[DFT (r2SCAN)] α-Al2O3 [R-3c]: highest directional κ_L at 300 K (r2SCAN) = 38.19 W/m·K
[a fit to the RPA's screening (on r²SCAN's bands)] Ag2 Ge1 S4 Sr1 [I-42m]: range-separation parameter μ = 1.27 Å⁻¹
[DFT (r2SCAN)] La1 O4 Sr1 [Cm], (11-2) face (remark: may be polar): surface energy per unit area = 0.63 J m⁻²
[hybrid DFT (HSE06)] Ge1 O4 Pb1 [I-4]: calculated lowest direct bandgap = 3.19 eV
[DFT (r2SCAN)] Ag1 Ba1 Zn1 [P6_3/mmc], (10-12) face: workfunction = 2.65 eV
[Boltzmann equation in r²SCAN+U] bismuth nickel oxide [P-1]: off-diagonal share of the phonon thermal conductivity at 300 K in an r2SCAN+U BTE calculation = 12.27 %, average phonon linewidth-to-frequency ratio at 300 K from the Boltzmann transport equation with r2SCAN+U = 2.79 %
[DFT (r2SCAN)] Pd1 Y4 Zn1 [F-43m]: shear modulus = 26 GPa, Young's modulus (Y) = 69 GPa
[r²SCAN+rVV10] As1 Bi3 S3 Te3 [P1], (100) face: surface energy per unit area = 0.15 J m⁻²
[r²SCAN+rVV10] Ge1 K2 Mg1 Te4 [I-42m]: K_0 = 22 GPa
[r²SCAN, for the best-conducting or the mean polarisation] Ni3 Si2 Y1 [P6/mmm] (remark: above a zero of ε1 at 1.98 eV that is too damped to count): lowest plasmon energy (best-conducting or mean polarization) = 18.33 eV
[r²SCAN, on the structure from HSE06, of the electrons alone, at long wavelengths] ordered Sc0.25Ga0.75N [Cm]: refractive index from the r2SCAN meta-GGA = 2.401, Δn (r2SCAN) = 0.032
[r²SCAN+rVV10] In6 Mo1 O12 [R-3], (0001) face: surface energy per unit area = 0.91 J m⁻²
[Boltzmann equation in r²SCAN, with Ag's mass set to 23] Ag1 Ga2 Na1 O4 [I-4], temperature: 300, mass of: Ag, mass: 23.0: wave-like tunneling fraction of the lattice thermal conductivity at 300 K from the Boltzmann transport equation in r2SCAN with the mass of one element altered = 6.38 %, four-phonon contribution to the total scattering rate of heat-carrying phonons at 300 K with one element's mass modified (BTE, r2SCAN) = 13.7 %, mean free path Λ_50 at which the normalized cumulative κ_lat reaches 0.5 (r²SCAN BTE, one element's mass modified, T = 300 K) = 27.9 nm, κ_L along a at 300 K (BTE, r2SCAN, one element's mass modified) = 5.95 W/m·K, κ_l,b (300 K, BTE, r2SCAN, mass substitution on one element) = 5.95 W/m·K, κ_ph ∥ c (300 K, phonon BTE, DFT-r2SCAN, modified mass for one element) = 5.51 W/m·K
[r²SCAN+rVV10] chalcopyrite BeSiAs2: shear modulus = 64 GPa, Young's modulus (Y) = 154 GPa
[DFT (r2SCAN)] La4 O4 Se3 [Amm2]: shear modulus = 32 GPa, Young's modulus (Y) = 84 GPa
[DFT (r2SCAN)] ordered Sn0.5Si0.5O2 [I-4]: D_calc = 3.28 g/cm³, energy above the lowest-energy combination of other phases = 238 meV/atom, atomisation energy per atom = 5.42 eV atom⁻¹
[r²SCAN's bands fitted to HSE06's (with spin-orbit coupling)] Ge1 In1 Te3 [R-3], temperature: 900, bands: hse06, carriers: electrons, doping: 19: SOC-included HSE06 gap of the input bands = 0.95 eV
[DFT (r2SCAN)] K2NiF4-type Ba2RuO4 [I4/mmm]: middle principal plasma frequency normalised by the highest = 0.40, solar absorptance of a flat surface = 71 %, visible light transmittance of a film 10 nm thick = 89 %, localised surface plasmon Q factor (−ε_1/ε_2) for 633 nm light = 0.00, optical reflectance for 633 nm light = 8 %
[DFT (r2SCAN)] CaLaAuSi3 [Fmmm]: shear modulus = 56 GPa, Young's modulus (Y) = 137 GPa
[r²SCAN+rVV10] Sr2GaGeP [P21/m]: shear modulus = 24 GPa, Young's modulus (Y) = 59 GPa
[r²SCAN+rVV10] Cu3TaTe4 [P-43m]: phononic thermal conductivity κ_ph parallel to the crystallographic a axis at 300 K from the BTE at the r2SCAN level = 5.00 W/m·K, lattice thermal cond. κ_latt ∥ b (T = 300 K, r2SCAN, Boltzmann eq.) = 5.00 W/m·K, lattice thermal conductivity along [001] at 300 K obtained by solving the BTE with r2SCAN force constants = 5.00 W/m·K, MFP below which phonons contribute 50% of κ_lat at 300 K (r²SCAN, BTE) = 83.5 nm, κ_L (avg., isotopically pure, 300 K, r2SCAN-BTE) = 5.07 W/m·K, four-phonon scattering rate of heat-carrying phonons normalized to their total rate at 300 K (Boltzmann equation, r2SCAN functional) = 8.2 %
[perturbation theory (r²SCAN)] Ge4 Se1 Sn1 Te4 [R3m], temperature: 600, bands: hse06, carriers: holes, doping: 19: ε_∞ (AMSET input) = 34.2
[isotropic Eliashberg theory in r²SCAN] N3 Zr4 [C2/m]: T_c (iso. Eliashberg, r2SCAN, incl. any SOC correction) = 1.2 K
[DFT (r2SCAN)] Hf2Fe3Si [P63/mmc]: maximum on-site magnetic moment = 2.08 Bohr magnetons, μ_0M_s = 0.61 T, modulus of the electron spin polarization P(E_F) = 14 %, energy of the lowest non-ferromagnetic order relative to the ferromagnetic state = 10 meV per magnetic atom